We ran HSE06 on r²SCAN+rVV10 geometries on zinc blende ZnO doped with 4.17% Co on the cation sites (fully relaxed, single Zn46Co2O48 SQS) (remark: this method missed its lab check; a structure has almost no gap, so the k-mesh may be too coarse) and found that its calculated band gap (counting any defect levels) is 1.94 eV.
We ran HSE06 on r²SCAN+rVV10 geometries on Al/P co-substituted Hf0.5Zr0.5O2 (monoclinic, P21/c) with cation fractions of 6.25% and 6.25%, respectively (fully relaxed, single Hf14Zr14Al2P2O64 SQS) (remark: not checked against measurements; a more distorted form of the stress-free monoclinic phase is lower) and found that its calculated band gap (counting any defect levels) is 5.40 eV.
When a bilayer of PtSSe (S-Pt-Se from the bottom) on PtS2 in AbC BcA stacking (sites lettered from the bottom, anions in capitals, strained to a common lattice) is calculated with HSE06 on r²SCAN+rVV10 geometries (remark: not checked against measurements), the calculated band gap is 1.75 eV.
We ran HSE06 on r²SCAN+rVV10 geometries on (Ca, Mo):HfO2, antipolar orthorhombic Pbca, Ca/(all cations) = 3.12%, Mo/(all cations) = 3.12% (fully relaxed, single Hf30CaMoO64 SQS) (remark: not checked against measurements) and found that its calculated band gap (counting any defect levels) is 3.08 eV.
When zinc blende GaN with Ca on 4.17% of the cation sites and Ge on 4.17% of the cation sites (stress-free, one quasi-random Ga44Ca2Ge2N48 cell) is calculated with HSE06 on r²SCAN+rVV10 geometries (remark: this method missed its lab check), the calculated band gap (counting any defect levels) is 2.48 eV.
We ran HSE06 on r²SCAN+rVV10 geometries on rock salt Al0.75Sc0.25N with compensating vacancies on 2.08% of the cation sites and compensating vacancies on 2.08% of the N sites (stress-free, one quasi-random Al35Sc12N47 cell) (remark: this method missed its lab check) and found that its calculated band gap (counting any defect levels) is 2.30 eV.
When wurtzite-type AlN with indium substituted on 12.5% and lanthanum on 12.5% of the cation sites (zero stress, one Al36In6La6N48 SQS supercell, coherent switching path through the planar layered-hexagonal structure) is calculated with HSE06 on r²SCAN+rVV10 geometries, the calculated band gap (at the transition state) is 2.61 eV.
When Pca2₁ HfO2 with 6.25% La on cation sites, compensated by vacancies on 1.56% of O sites (epitaxially strained to the (001) plane of the polar phase at -2% biaxial strain, in its own lowest-energy orientation, single Hf30La2O63 SQS) is calculated with HSE06 on r²SCAN+rVV10 geometries (remark: not checked against measurements), the calculated band gap (counting any defect levels) is 5.13 eV.
When HfO2 in the tetragonal P42/nmc structure with Y replacing 6.25% of the cations, charge-balanced by vacancies on 1.56% of the O sites (epitaxially strained to the (111) plane of the polar phase at +1% biaxial strain, in its own lowest-energy orientation, single Hf30Y2O63 SQS) is calculated with r²SCAN+rVV10 (remark: not checked against measurements; the tetragonal cell is distorted, and is tetragonal only on average), the calculated band gap (counting any defect levels) is 4.92 eV.
When tetragonal (P42/nmc) Hf0.5Zr0.5O2 with uncompensated vacancies on 3.12% of the O sites (clamped to the polar phase's (111) plane at +2% biaxial strain, in its own lowest orientation, one quasi-random Hf16Zr16O62 cell) is calculated with DFT (LDA) (remark: not checked against measurements; the tetragonal cell is distorted, and is tetragonal only on average), the calculated band gap (counting any defect levels) is 0.90 eV.
When a bilayer of H-MoSeTe (Te-Mo-Se from the bottom) on H-MoSeTe (Se-Mo-Te from the bottom) in AbA CbC stacking (sites labeled bottom to top, uppercase for anions and lowercase for cations) is calculated with rev-vdW-DF2 (remark: not checked against measurements), the calculated band gap is 1.20 eV.
We ran HSE06 on r²SCAN+rVV10 geometries on Pca2₁ HfO2 with 3.12% Sr on cation sites, compensated by vacancies on 1.56% of O sites ((001) film, +2% biaxial strain, Hf31SrO63 SQS cell, homogeneous polarization switching with polar and spacer layers interchanged) and found that its calculated band gap (at the transition state) is 5.37 eV.